{"formula": "ordered Ga₀.₇₅Al₀.₂₅Sb", "sg": "Amm2, #38", "case": "-1.2% uniaxial strain along [001]", "xc": "PET-OMAD-S (machine-learned potential)", "volume [Å³ per atom]": 28.6}
{"formula": "Ga₃AlAsSb₃", "sg": "Cm, #8", "xc": "r2SCAN", "lattice constant a [Å]": 14.13, "lattice constant b [Å]": 4.266, "lattice constant c [Å]": 7.380, "density [g/cm³]": 5.129, "mean distance to the nearest neighbour [Å]": 2.559, "β of the conventional cell [°]": 100.0}